Calculated properties

According to HSE06, W3Hf3Ge2Si [P-62m] has an elastic stiffness coefficient c33 of 280.6 GPa, an elastic stiffness coefficient c44 of 122.0 GPa, a ν_VRH of 0.285, a polycrystalline longitudinal elastic wave velocity vl of 4.866 km/s, a vt (polycrystal) of 2.666 km/s and an elastic-constant Debye temperature TD of 345.6 K.